Calculated properties

| Compound | Functional | Remark | one-step barrier height in enthalpy at 298 K with respect to the free reactants [kJ/mol] |
|---|---|---|---|
| gas-phase reaction BF3 + H2O → BF2(OH) + HF | ωB97M(2)//PBE0-D3(BJ) | not checked against measurements; the barrier from the reactants' complex may be much higher | 67.4 |